Computed values

When the reaction H* + H* → H2(g) (recombinative desorption) at the two atoms of one dimer (Si-H and C-H) on (001)-(2×1) surface of Si, clean away from the reaction site (2.36 nm² slab cell) is calculated with rev-vdW-DF2//r²SCAN+rVV10 (remark: r2SCAN+rVV10 missed its lab check on barriers), the activation barrier is 2.66 eV and the reverse barrier (from the adsorbed products) is 0.74 eV.

We ran r²SCAN on HfO2 in the monoclinic P21/c phase with Ce on 6.25% of cation sites, the dopants occupying adjacent cation planes in turn, planes perpendicular to the polar-phase b axis (Hf30Ce2O64 periodic cell, no epitaxial constraint, relaxed lattice) and found that its mean static permittivity (at fixed strain) is 18.6, its lowest principal static permittivity (at fixed strain) is 15.5, its middle principal static permittivity (at fixed strain) is 19.2 and its highest principal static permittivity (at fixed strain) is 21.1.

When dicarbonyl(methylcyclopentadienyl)(nitrosyl)molybdenum adsorbed on a full inhibitor layer of (dimethylamino)trimethylsilane (bound by SiMe3(NMe2) + H* → SiC3H9* + C2H7N; 2.7 per nm²), less one molecule per cell, on amorphous Al2O3 with 7.2×10¹⁴ OH/cm² (1.11 nm² supercell, gas pressure 10 Pa) is calculated with transition-state theory on rev-vdW-DF2//r²SCAN+rVV10 (remark: not checked against measurements; one patch of a glass that a learned potential made; the slab has a lower form; with estimated vibrations), the log10 of the equilibrium fractional coverage by the intact molecule, ignoring reactions (250 °C) is -9.5.

When the He interstitial in Mo [Im-3m, no. 229] (in a 1 bar helium atmosphere, barring compound formation) is calculated with r²SCAN (remark: not checked against measurements), the log10 of the solubility in He atoms per host atom (100 °C) is -78.6, the log10 of the solubility in He atoms per host atom (400 °C) is -46.0 and the log10 of the solubility in He atoms per host atom (800 °C) is -30.8.

We ran RPBE-D3//r²SCAN+rVV10 on hexafluoroacetylacetone (enol) adsorbed on a free monolayer of MoS2 (non-dissociative adsorption, θ = 0.72 nm⁻²) (remark: not checked against measurements) and found that its adsorption energy (negative if bound) is -0.45 eV.

We ran RPBE//r²SCAN+rVV10 on the reaction HBr(g) → Br(surface) + 1/2 H2(g) on TiN(100) + 8.4 Br/nm² (adsorbed on the bare surface) (lateral cell area of 0.71 nm²) (remark: not checked against measurements) and found that its mean reaction energy (from zero up to this coverage) is -0.64 eV.

When *CH2CHCH2 + *O → *CH2CCH2 + *OH on Ir(211) is calculated with r²SCAN+rVV10//rev-vdW-DF2 (remark: the same calculation in rev-vdW-DF2 missed its lab check; a much lower path may exist), the activation barrier from the separately adsorbed reactants is 2.27 eV.

When the gas-phase dissociative ionization e⁻ + ZnMe(dmae) → Zn(dmae) + CH3⁺ + 2 e⁻ (dmae: 2-dimethylaminoethoxo) is calculated with B2GP-PLYP-D3(BJ)//ωB97X-D3(BJ) (remark: not checked against measurements), the thermochemical threshold energy at 0 K is 12.90 eV.

We ran PBE0-D3(BJ) on the gas-phase reaction ZnHPh → ZnH + Ph and found that its Zn-C distance to the leaving ligand in the reactant is 1.920 Å, its total Wiberg-Mayer bond order to the leaving ligand is 0.47, its relaxed force constant of the bond that breaks is 242 N/m, its Bader charge on the leaving ligand in the reactant is -0.43 e and its electronic dissociation energy to unrelaxed fragments is 359 kJ/mol.

When C on N's site in BN [F-43m] (in its lowest form at each charge) is calculated with HSE06 (remark: not checked against measurements), the relaxation volume (charge 0) is 2.2 Å³, the slope of the formation energy with tensile biaxial strain in the (001) plane (charge 0) is -85 meV/%, the slope of the formation energy with tensile strain under uniaxial stress along [110] (charge 0, minimum over orientations) is -55 meV/% and the slope of the formation energy with tensile strain under uniaxial stress along [110] (charge 0, maximum over orientations) is -31 meV/%.

We ran HSE06 on a Cl substitutional on Sb in InSb and found that its distance from the Cl atom to its nearest neighbour, In (charge +2) is 2.82 Å and its displacement of the Cl atom from the lattice site (charge +2) is 0.37 Å.

We ran r²SCAN on an O atom (bonded to 3 In and 1 Zn; 2.26 Å from the defect) at an O vacancy holding one H (charge -1; as H on metal; the missing O was bonded to 3 In and 1 Ga; nearest metals Ga at 1.6 Å, In at 2.2 Å, In at 2.4 Å, In at 2.5 Å and Ga at 3.4 Å) in amorphous 2:1:2 indium-gallium-zinc oxide (remark: not checked against measurements; a learned potential made the glass; it may ionize in a larger cell; metals trap two of the electrons, and in HSE06 such forms are almost never as stable as charge +1; includes a lasting rearrangement of the glass; without the cell's charged background, about 0.2 eV higher per unit of positive charge; with the core hole its sign may differ) and found that its initial-state O 1s binding-energy shift (relative to its element's mean in the defect-free film) is -0.14 eV and its initial-state O 1s binding-energy shift (relative to the same atom without the defect) is -0.25 eV.